DFT results

- Mg₂SnSiP₄ [#82]: HSE06 (remark: doubtful: it includes the strain energy of another functional's geometry) alloy formation enthalpy from the I4̄2d parent compounds MgSiP₂ and MgSnP₂ 4.938 meV atom⁻¹